When an ordered monolayer of the phosphonic acid C10H6F17O3P (R-PO(OH)2 → RPO3* + H2, R = 1H,1H,2H,2H-perfluorodecyl) on clean W(110) (coverage 2.36 molecules nm⁻², 1 per surface cell) is calculated with rev-vdW-DF2, the tail gauche bond count is 0 per cell, the average number of bonds to the surface is 3 per molecule and the average length of the bonds between the molecule's oxygen and surface tungsten is 2.07 angstrom.

When the reaction Hhfac → hfac* + H* (by O-H scission, opening one of the surface's Si-O bonds; Hhfac = hexafluoroacetylacetone (enol)) on amorphous SiO2 with 4.1×10¹⁴ OH/cm² (surface cell area 1.45 nm²) is calculated with rev-vdW-DF2//r²SCAN+rVV10 (remark: r2SCAN+rVV10 missed its lab check on barriers; one patch of a glass that a learned potential made; the slab has a lower form), the activation barrier relative to the adsorbed state is 1.20 eV and the energy of the transition state with respect to the separated reactants is 0.40 eV.

When C2H4 adsorbed on a free monolayer of MoS2, with one top S in 16 missing (coverage 0.72 per nm², intact) is calculated with r²SCAN+rVV10, the slab deformation energy is 0.00 eV, the adsorbate preparation energy is 0.00 eV, the interaction energy between the deformed adsorbate and the deformed surface is -0.25 eV, the nonlocal dispersion contribution to the adsorption energy is -0.17 eV, the zero-point energy change upon adsorption (ΔZPE) is 0.02 eV and the highest harmonic ν̃ of the adsorbate is 3216 1/cm.

We ran HSE06 hybrid DFT on an N dangling bond (backed by three Ga) with S in place of the N near the interface of SiO2 on the polar faces of GaN (1.0 Å deep in GaN, interface 2, N-face (000-1) GaN/SiO2) (remark: one site in one model; one charge is only metastable; this method missed its lab check) and found that its energy of the +1/0 transition level relative to the valence-band edge of GaN is -0.07 eV.

When the recoil ejection of Br from the surface of initially bare Cu(111), then modified (added Br: 6.1 per nm²) (kick along the outward normal to the Br atom, which has 3 Br-Cu bonds to the surface and is outermost, 0.66 nm² cell at 0 K) is calculated with r²SCAN molecular dynamics (remark: this method missed its lab check on differences between elements' cohesive energies; from the kinematics of one elastic head-on hit from behind, so not a sputtering threshold), the lowest helium ion kinetic energy that can impart the threshold recoil is 19.0 eV, the lowest neon ion kinetic energy that can impart the threshold recoil is 5.37 eV, the lowest argon ion kinetic energy that can impart the threshold recoil is 3.89 eV, the lowest krypton ion kinetic energy that can impart the threshold recoil is 3.46 eV, the lowest xenon ion kinetic energy that can impart the threshold recoil is 3.67 eV and the electron energy at which the maximum energy transfer T_max equals the threshold recoil energy is 113 keV.

When Ga on Ti's site in rutile TiO2 [P42/mnm] (charge 0, spin 1/2, about C1 symmetry, nucleus: Ga with 6 O at 1.93 to 2.04 Å, part of the defect, 2.04 Å from the atom with the most spin) is calculated with PBEsol on HSE06 geometries, the ⁶⁹Ga quadrupole coupling constant is -8.33 MHz and the ∫(ρ↑ − ρ↓) dV over the atom's Voronoi cell is -0.005 electrons.

When a single substitutional Si impurity in the surface plane of Mo(100) is calculated with rev-vdW-DF2, the perpendicular height of silicon measured from the outermost atoms of the clean surface is -0.09 angstrom, the Δr(Si) relative to the lattice site is 0.24 angstrom, the shortest Si–Mo distance is 2.63 angstrom, the partial charge on Si from Bader analysis is -0.49 e and the maximum displacement of the host atoms is 0.24 angstrom.

When initially unpassivated ruthenium (0001) surface with oxygen adsorbed to an areal density of 11.9 atoms/nm² (0.76 nm² supercell) is calculated with r²SCAN+rVV10, the total number of ruptured back bonds in the cell is 0.0.